Computed values

defect complex of an oxygen vacancy and an added nitrogen atom near the a-Al2O3/a-InGaZn4O7 heterointerface, in the amorphous Al2O3, 0.7 Å away from interface 1; HISS (remark: one site in one model; shallow levels aren't counted); stable charge state at the a-InGaZn4O7 VBM: 1 e; stable charge state with the Fermi level at the conduction band minimum of a-InGaZn4O7: -1 e
oxygen interstitial close to the amorphous HfO2/amorphous InGaZn4O7 interface, distance to interface 1 = 1.2 Å, in a-HfO2, CN(O) = 2 at q = +2, CN(Hf) = 2 and CN(Zn) = 1 at q = -2; HISS (remark: one site in one model; shallow levels aren't counted; includes a wider rearrangement of the stack; the defect moves or rebonds away from this site; its depth differs with its charge); stable charge state at the a-InGaZn4O7 VBM: 2 e; stable charge state with the Fermi level at the conduction band minimum of a-InGaZn4O7: -2 e